Simulation summary

DFT (PBEsol) predicts that Ba4GaAl5MoO16 [I-4m2] has a volume of 17 Å³/atom.

DFT (r2SCAN) gives a Li<sub>2</sub>BeSiO<sub>4</sub>(021) slab [P2<sub>1</sub>/c, #14] a surface energy of 0.8 J/m2.